Calculations on Ir(CH2CHCH2)3* + H* → Ir(CH2CHCH2)2* + CH3CHCH2* on Ir(111) with optB88-vdW//rev-vdW-DF2 (remark: the same calculation in rev-vdW-DF2 missed its lab check; only an estimate, as no saddle converged) yield a ΔE‡ from the separately adsorbed reactants of 0.88 eV.
With rev-vdW-DF2, we obtain for the reaction Al(C2H5)* + H* → Al* + C2H6* on Al/Rh-terminated RhAl(110) (remark: this method missed its lab check) a ΔE‡ from the separately adsorbed reactants of 1.71 eV.
Calculations on the reaction Ru(cymene)(tmm)* + O* → Ru(CH2C(CH)CH2)(cymene)* + OH* on Ru(0001) (cymene: p-cymene, tmm: trimethylenemethane) with rev-vdW-DF2 (remark: this method missed its lab check) yield a ΔE‡ from the separately adsorbed reactants of 1.25 eV.
Calculations on the reaction of Co(tmeda)Cl2* with Al(CH3)2Cl* to form Co(tmeda)Cl* and Al(CH3)2Cl2* on Al/Co-terminated CoAl(110) (tmeda: tetramethylethylenediamine) with rev-vdW-DF2 (remark: this method missed its lab check; close to its periodic image, so may depend on the cell's size; only an estimate, as no saddle converged; further bonds break past the saddle) yield a ΔE‡ from the separately adsorbed reactants of 0.52 eV.